- monoclinic Rh<sub>2</sub>CuAl<sub>3</sub> (space group P2/m): DFT-HSE06 (remark: doubtful: the cells may differ in a second way, such as a distortion that only some of them made, so their differences needn't come from the stated change) N(E) within ~0.4 eV of E<sub>F</sub> 0.309 states/eV per atom
- trigonal BaLaPd<sub>2</sub>As<sub>2</sub> (space group P-3m1), neutral interstitial O atom (O<sub>i</sub>), 24-atom supercell: vdW-DF-cx N(E) within ~0.4 eV of E<sub>F</sub> 0.328 states/eV per atom
- hexagonal Ti<sub>2</sub>CuAl<sub>3</sub> (space group P6<sub>3</sub>/mmc): DFT-PBEsol N(E) within ~0.4 eV of E<sub>F</sub> 0.817 states/eV per atom, near-E<sub>F</sub> spin polarization -4.91 %, largest atomic spin magnetic moment 0.209 Bohr magnetons
- orthorhombic Y<sub>2</sub>Cu<sub>3</sub>Si (space group Pmm2), Al-for-Si substitution (Al<sub>Si</sub>), 1 out of 4: DFT-r2SCAN N(E) within ~0.4 eV of E<sub>F</sub> 0.539 states/eV per atom
- IrPtTe6 (space group R-3): r2SCAN+rVV10 N(E) within ~0.4 eV of E<sub>F</sub> 0.383 states/eV per atom
- tetragonal In<sub>12</sub>GaSn<sub>3</sub> (space group P4/mmm), neutral In monovacancy (V<sub>In</sub>) (site 5 of 5), 32-atom supercell: DFT-PBEsol N(E) within ~0.4 eV of E<sub>F</sub> 0.499 states/eV per atom
- hexagonal Cu<sub>11</sub>Al (space group P-62m): DFT-r2SCAN N(E) within ~0.4 eV of E<sub>F</sub> 0.297 states/eV per atom
- D022 NbAl<sub>3</sub> (space group I4/mmm), Zn-for-Nb substitution (Zn<sub>Nb</sub>), 1 out of 9: DFT-PBEsol N(E) within ~0.4 eV of E<sub>F</sub> 0.227 states/eV per atom
- tetragonal ordered In<sub>0.5</sub>Al<sub>0.5</sub>S (space group I4/mcm), neutral Al self-interstitial (Al<sub>i</sub>), 32-atom supercell: DFT-HSE06 N(E) within ~0.4 eV of E<sub>F</sub> 0.079 states/eV per atom
- orthorhombic PtAu<sub>3</sub> (space group Pmm2), neutral Au monovacancy (V<sub>Au</sub>) (site 1 of 3), 32-atom supercell: DFT-r2SCAN N(E) within ~0.4 eV of E<sub>F</sub> 0.417 states/eV per atom
- monoclinic Hf<sub>2</sub>Zr<sub>2</sub>VS<sub>10</sub> (space group C2/m), neutral Hf antisite on the Zr site (Hf<sub>Zr</sub>), 30-atom supercell: rVV10 (remark: doubtful: the cells may differ in a second way, such as a distortion that only some of them made, so their differences needn't come from the stated change) N(E) within ~0.4 eV of E<sub>F</sub> 0.240 states/eV per atom
- orthorhombic Sc<sub>4</sub>HfN<sub>5</sub> (space group Immm), B-for-N substitution (B<sub>N</sub>) (site 3 of 3), B doping level: 20%: DFT-PBEsol N(E) within ~0.4 eV of E<sub>F</sub> 0.297 states/eV per atom